Formula	Symmetry	Method	Remark	Bulk modulus [GPa]
ScGaO3	R32	MACE-MPA-0 (machine-learned potential)	-	177
Al3NiCoRu	P3m1, trigonal	MACE-MPA-0 (machine-learned potential)	-	182
NiFeMn	I4mm, tetragonal	PET-OMat-S (machine-learned potential)	not the ground state	96
Al6Ca2Sr2O13	Fmm2, orthorhombic	SevenNet-l3i5 (machine-learned potential)	-	86
Si2P2S	Cmc21	SevenNet-0 (machine-learned potential)	-	35
In2Cu3Ag3	Pmm2, orthorhombic	MACE-MPA-0 (machine-learned potential)	doubtful: it relaxed to a cell whose proportions differ from the given one's by over 8%	56
AlRu2Ta	P4/mmm, tetragonal	PET-MAD-S 1.6 (machine-learned potential)	-	204
SnNiAg2	P4/nmm, tetragonal	SevenNet-l3i5 (machine-learned potential)	doubtful: it relaxed to a cell whose proportions differ from the given one's by over 8%	89
Ta4NbC5	R-3m	PET-MAD-S 1.6 (machine-learned potential)	-	247
InBPSb	P3m1, trigonal	PBEsol	-	77
ZnMgAl4O8	F-43m, cubic	MACE-MPA-0 (machine-learned potential)	-	192
Zn2Cd2TeSe3	R3m, rhombohedral	PET-OMAD-S (machine-learned potential)	-	52